First-principles data

We ran DFT (r2SCAN) on HfPd12Al3 (P4/mmm) and found that its DOS(EF) (with SOC) is 0.61 per eV per atom.